Simulation summary

- Zr-site Y in amorphous Zr41Si11N48, mean over sites: r²SCAN (remark: not checked against measurements; a learned potential made the glass; some hops don't start from their lowest state; some hops differ from the host atom's; sites were chosen for an easy hop of the host's atom) E_b(solute–V_Zr), neighbouring pair, positive for attraction 0.09 eV, excess activation energy of vacancy-mediated hopping over Zr's own (hop barrier difference less vacancy binding) -0.63 eV
- Zr-site Ge in amorphous Zr41Si11N48, mean over sites: RPBE on r²SCAN geometries (remark: not checked against measurements; a learned potential made the glass; some hops differ from the host atom's; sites were chosen for an easy hop of the host's atom) E_b(solute–V_Zr), neighbouring pair, positive for attraction 0.38 eV
- Zr-site Sn in amorphous Zr41Si11N48, mean over sites: r²SCAN (remark: not checked against measurements; a learned potential made the glass; some hops differ from the host atom's; sites were chosen for an easy hop of the host's atom) E_b(solute–V_Zr), neighbouring pair, positive for attraction 0.18 eV
- Zr-site Zn in amorphous Ru50Zr50, mean over sites: PBEsol on r²SCAN geometries (remark: not checked against measurements; a learned potential made the glass; only 1 site gave a value; sites were chosen for an easy hop of the host's atom) E_b(solute–V_Zr), neighbouring pair, positive for attraction -0.03 eV, migration barrier into a neighboring Zr vacancy 0.29 eV